r2SCAN+rVV10 gives the Pt(111)–AlF3(01−12) (rhombohedral trifluoride type) interface an interfacial distance of 2.36 Å.

r2SCAN+rVV10 gives the CuAu(101)–MgO(001) (rock salt type) interface an interfacial distance of 2.75 Å.

r2SCAN+rVV10 predicts that Ir(111) on Sn-ended SrSnO3(010) (orthorhombic perovskite structure) has an interfacial distance of 2.09 Å.

r2SCAN+rVV10 gives the Pd(001)–Y2Si2O7(111) (thortveitite type) interface an interfacial distance of 1.96 Å.

r2SCAN+rVV10 predicts that the CuAu(101)–NbN(110) (rock salt type) interface has an interfacial distance of 2.00 Å.

r2SCAN+rVV10 predicts that Cu(001) on LaOBr(001) (matlockite structure) has an interfacial distance of 2.68 Å.

r2SCAN+rVV10 predicts that Ag(111) on SiO2(0001) (quartz structure) has an interfacial distance of 3.10 Å.

r2SCAN+rVV10 gives the Cu(001)–AlF3(01−12) (rhombohedral trifluoride type) interface an interfacial distance of 2.06 Å.

r2SCAN+rVV10 predicts that the Ag(111)–ZnAl2O4(001) (spinel type) interface has an interfacial distance of 2.57 Å.

r2SCAN+rVV10 predicts that the Sc(0001)–KCl(001) (rock salt type) interface has an interfacial distance of 2.35 Å.

r2SCAN+rVV10 gives the Cu(111)–KTaO3(110) (cubic perovskite type) interface an interfacial distance of 1.72 Å.

r2SCAN+rVV10 predicts that the Ir(111)–CaO(110) (rock salt type) interface has an interfacial distance of 2.34 Å.

r2SCAN+rVV10 predicts that the Ir(111)–AlF3(01−12) (rhombohedral trifluoride type) interface has an interfacial distance of 2.29 Å.

r2SCAN+rVV10 gives the Ni(111)–SiO2(110) (rutile structure) interface an interfacial distance of 1.81 Å.

r2SCAN+rVV10 predicts that the Co(0001)–TiO2(100) (rutile structure) interface has an interfacial distance of 1.46 Å.

r2SCAN+rVV10 gives the Os(0001)–Zr-terminated CaZrO3(010) (orthorhombic perovskite type) interface an interfacial distance of 2.15 Å.

r2SCAN+rVV10 gives Au(001) on SrO(001) (rock salt structure) an interfacial distance of 2.67 Å.

r2SCAN+rVV10 predicts that the Pd(111)–GeO2(0001) (quartz structure) interface has an interfacial distance of 2.73 Å.

r2SCAN+rVV10 predicts that Os(0001) on ZrO2(110) (polar orthorhombic hafnia structure) has an interfacial distance of 2.08 Å.

r2SCAN+rVV10 predicts that In(101) on Ti-ended CaTiO3(010) (orthorhombic perovskite structure) has an interfacial distance of 2.45 Å.

r2SCAN+rVV10 gives the Ag(001)–Al2O3(01−12) (corundum structure) interface an interfacial distance of 2.26 Å.

r2SCAN+rVV10 predicts that the Pd(111)–ZnO(10−10) (wurtzite type) interface has an interfacial distance of 2.10 Å.

r2SCAN+rVV10 gives the Ni(111)–MgTiO3(10−14) (ilmenite type) interface an interfacial distance of 1.50 Å.

r2SCAN+rVV10 predicts that the CuZn(110)–Y2O3(110) (bixbyite type) interface has an interfacial distance of 2.29 Å.

r2SCAN+rVV10 predicts that the La(111)–CaO(001) (rock salt type) interface has an interfacial distance of 2.69 Å.

r2SCAN+rVV10 gives the Ni(001)–YOF(0001) (rhombohedral oxyfluoride type) interface an interfacial distance of 2.09 Å.

r2SCAN+rVV10 gives Bi(0001) on La2O3(0001) (A-type sesquioxide structure) an interfacial distance of 3.11 Å.

r2SCAN+rVV10 predicts that Tl(0001) on KCl(001) (rock salt structure) has an interfacial distance of 3.48 Å.

r2SCAN+rVV10 predicts that the Ni(001)–CaCO3(10−14) (calcite type) interface has an interfacial distance of 2.05 Å.

r2SCAN+rVV10 predicts that the Co(0001)–BaO(110) (rock salt type) interface has an interfacial distance of 1.53 Å.

r2SCAN+rVV10 gives the Ni(111)–HfO2(210) (polar orthorhombic hafnia structure) interface an interfacial distance of 1.61 Å.

r2SCAN+rVV10 predicts that the Pt(111)–NaTaO3(120) (orthorhombic perovskite type) interface has an interfacial distance of 1.87 Å.